Crystal & Space group & Method & Result & measured \\
\hline
rhombohedral LaGaO3 & R-3c & GGA-PBE & density ρ 6.992 g/cm3; average distance from each atom to its closest neighbor 2.087 Å; cell parameter a 5.600 Å; c 13.46 Å; avg. NN distance at the La site (3 neighbors) 2.408 Å & a = 5.543, c = 13.437 Å (trigonal); LaGaO3 (perovskite, Pnma): density 7.208 g/cm³ (from unit-cell volume) \\
PbFCl-type SrFCl & - & r2SCAN meta-GGA & density ρ 3.966 g/cm3; average distance from each atom to its closest neighbor 2.698 Å; cell parameter a 4.128 Å; c 6.981 Å; avg. NN distance at the Sr site (4 neighbors) 2.495 Å & a = 4.126 Å (PbFCl type) \\
In3GaAl3Sb7 & R3m & GGA-PBEsol & density ρ 5.079 g/cm3; average distance from each atom to its closest neighbor 2.711 Å; cell parameter a 4.466 Å; c 76.52 Å; avg. NN distance at the Sb site (4 neighbors) 2.736 Å & - \\
ordered AlP0.6Sb0.4 & R3m & GGA-PBE & density ρ 3.217 g/cm3; average distance from each atom to its closest neighbor 2.444 Å; cell parameter a 4.090 Å; c 50.38 Å; avg. NN distance at the Sb site (4 neighbors) 2.616 Å & - \\
SrPbCd4O6 & Cmmm & GGA-PBE & density ρ 6.807 g/cm3; average distance from each atom to its closest neighbor 2.263 Å; cell parameter a 4.566 Å; b-axis lattice constant 12.79 Å; c 7.019 Å; avg. NN distance at the Cd site (4 neighbors) 2.235 Å & - \\
LiAlHf2O6 & Pmm2 & GGA-PBE & density ρ 6.263 g/cm3; average distance from each atom to its closest neighbor 1.974 Å; cell parameter a 3.451 Å; b-axis lattice constant 9.292 Å; c 4.025 Å; avg. NN distance at the Hf site (5 neighbors) 2.027 Å & - \\
PtSi & P213 & GGA-PBE & density ρ 12.17 g/cm3; average distance from each atom to its closest neighbor 2.463 Å; cell parameter a 4.957 Å; avg. NN distance at the Pt site (7 neighbors) 2.641 Å & PtSi (MnP type, Pnma): density 12.394 g/cm³ (X-ray density) \\
Ga4BAs2Sb3 & R3m & GGA-PBE & density ρ 5.316 g/cm3; average distance from each atom to its closest neighbor 2.448 Å; cell parameter a 4.132 Å; c 51.01 Å; avg. NN distance at the B site (4 neighbors) 2.389 Å & - \\